With ωB97X-D3(BJ), we obtain for gaseous ScMe2 (name: dimethylscandium) a centre-to-ligand Sc–C distance of 2.174 Å and a C–Sc–C interatomic angle of 118 degrees. With ωB97X-D3(BJ), we obtain for the gas-phase protolysis ScCp3 + HCl → ScCp2Cl + CpH a length of the reacting Sc–C bond in the first reactant of 2.51 Å, a Mayer bond index for the Sc-C bond that reacts in the first reactant of 1.66, a q_Hirshfeld(Sc) in the first reactant of 0.43 e, a d(H–Cl) of the reacting bond in the second reactant of 1.28 Å and a H-Cl Mayer BO (reacting bond, reactant 2) of 0.99. Calculations on gaseous Sc(tBu)3 with PBE0-D3(BJ) yield a Sc-C bond distance, center to ligand of 2.167 Å, a q_IAO of the central Sc of 1.16 e and a QTAIM atomic charge q(Sc) at the central atom of 1.76 e. With ωB97X-D3(BJ), we obtain for the transition state of the gas-phase ligand exchange ScCp3 + Al(CH3)3 → Sc(CH3)Cp2 + Al(CH3)2Cp (step 1 of the 2-step path with 2S+1 = 1) a length of the Sc–C bond that is cleaved in the reaction of 2.56 Å, a Mayer bond order for the scandium–carbon bond that undergoes cleavage in the reaction of 1.34, a length of the Al–C bond that is cleaved in the reaction of 1.97 Å, a Mayer bond order for the aluminum–carbon bond that undergoes cleavage in the reaction of 1.00, a Sc-C internuclear distance for the bond formed in going from reactants to products of 3.17 Å and a bond order (Mayer) of the Sc–C bond formed on going from reactants to products of 0.13.